1. Ag2MgGeO4 (space group I-4, tetragonal), (100)-oriented surface, 10.0 Å thick film: HSE12s computed minimum direct band gap 2.295 eV
2. Al2Ga2P3Sb (space group Amm2, orthorhombic), neutral V_P defect (site 2 of 2), 32 atoms per supercell: PBEsol (remark: doubtful) net spin magnetic moment per cell 0.176 μB, largest single-site spin moment (m_max) 0.018 μB